Computed values

Formula; Space group; Functional; Result
iridium trioxide (IrO3); R-3c; DFT (r2SCAN); "critical strain at the ideal tensile strength 64 %; ideal tensile strength along the c axis 77.2 GPa"
LaAl5; P6/mmm; DFT (r2SCAN); "critical strain at the ideal tensile strength 28 %; ideal tensile strength along the c axis 14.1 GPa"
ErCr4Al8; I4/mmm; DFT (r2SCAN); "critical strain at the ideal tensile strength 28 %; ideal tensile strength along the c axis 15.1 GPa"
CaZn3Pt4O12; Im-3; DFT (r2SCAN); "critical strain at the ideal tensile strength 12 %; ideal tensile strength along ⟨100⟩ 16.6 GPa"
ZrCuGa; P63/mmc; DFT (r2SCAN); "critical strain at the ideal tensile strength 16 %; ideal tensile strength along the c axis 12.0 GPa"
magnesium orthotellurate (Mg3TeO6); R-3; DFT (r2SCAN); "critical strain at the ideal tensile strength 14 %; ideal tensile strength along the c axis 21.1 GPa"
SrCu2Ga; R-3m; DFT (r2SCAN); "critical strain at the ideal tensile strength 20 %; ideal tensile strength along the c axis 9.99 GPa"